Simulation summary

Crystal	Space group	System	Theory	Remark	Result
Pt2Al3	P-3m1	free-standing 1.17 nm thick (10-10) film, 10 atomic layers, both faces Al-terminated, 300 K, current along [1-210]	PBEsol + non-self-consistent spin-orbit coupling on rescaled r²SCAN geometries	not checked against measurements	ballistic-limit G/W 5.11 G₀/nm; ballistic conductance per unit area 0.340 ×10¹⁵ S/m²; ballistic conductance per area normalized to the bulk value 0.711; conductivity ratio σ/σ_bulk assuming equal, constant relaxation times 0.632
Nb3Al (triniobium aluminide)	Pm-3n	free-standing 0.72 nm thick (100) film, 5 atomic layers, both faces Al/Nb-terminated, 300 K, current along the less conductive in-plane <100> axis	r2SCAN meta-GGA	not checked against measurements; magnetic here, unlike the bulk, perhaps spuriously; functionals differ widely on its moments	ballistic-limit G/W 4.55 G₀/nm; ballistic conductance per unit area 0.492 ×10¹⁵ S/m²; ballistic conductance per area normalized to the bulk value 0.511; conductivity ratio σ/σ_bulk assuming equal, constant relaxation times 0.480; relative contribution of the majority spin channel to the total ballistic conductance 45 %
TaC	Fm-3m	free-standing 1.74 nm thick (110) film, 11 atomic layers, 300 K, current along [1-10]	PBEsol on rescaled r²SCAN geometries	not checked against measurements	ballistic-limit G/W 15.4 G₀/nm; ballistic conductance per unit area 0.688 ×10¹⁵ S/m²; ballistic conductance per area normalized to the bulk value 0.636; conductivity ratio σ/σ_bulk assuming equal, constant relaxation times 0.376
WC (tungsten monocarbide)	P-6m2	free-standing 1.28 nm thick (0001) film, 9 atomic layers, both faces W-terminated, with 6.8 F atoms/nm² adsorbed in an ordered layer on the top face, 300 K, current along [11-20]	r2SCAN meta-GGA	not checked against measurements	width-normalized ballistic conductance at ΔEF = -0.2 eV 5.39 G₀/nm; width-normalized ballistic conductance at ΔEF = -0.1 eV 5.27 G₀/nm; width-normalized ballistic conductance at ΔEF = +0.1 eV 5.56 G₀/nm; width-normalized ballistic conductance at ΔEF = +0.2 eV 5.38 G₀/nm